Simulation summary

dititanium trioxide (C2/m, no. 12) by r2SCAN+U -> hole mass along the b-axis 2.2 m0, mh* (∥ c) 3.7 m0, hole effective mass perpendicular to the bc plane 40 m0
Rb2H2Se (C2/c, no. 15) by r2SCAN+rVV10 -> mh at 2° to [100] 4.3 m0, hole mass along the b-axis 4.7 m0, hole effective mass at 2° from the normal to the ab plane 5.6 m0
iridium tribromide (P-31m, no. 162) by r2SCAN+rVV10 -> in-plane (ab) hole effective mass 1.4 m0, mh* (∥ c) 2.7 m0
C22H28Cl6O2Sn2 (P-1, no. 2) by r2SCAN+rVV10 -> hole mass along the b-axis 2.3 m0
C8H9FN6O (P-1, no. 2) by r2SCAN+rVV10 -> hole effective mass at 11° from [101] 1.8 m0, hole effective mass at 22° from [1−1−1] 2.8 m0, mh* (14° from b*) 4.4 m0
Y4MnOSe6 (P63mc, no. 186) by r²SCAN -> in-plane (ab) hole effective mass 2.2 m0, mh* (∥ c) 2.2 m0
NaSr3NbO6 (R-3c, no. 167) by r²SCAN -> in-plane (ab) hole effective mass 4.3 m0, mh* (∥ c) 3.4 m0
Rb2Li2SnO4 (C2/m, no. 12) by r²SCAN -> mh at 8° to [100] 1.4 m0, hole mass along the b-axis 4.0 m0, hole effective mass at 8° from the normal to the ab plane 4.4 m0